Computed values

Calculations on AuNiO2 (P63/mmc) with r2SCAN-L yield a net magnetic moment μ of 0.25 μB/atom.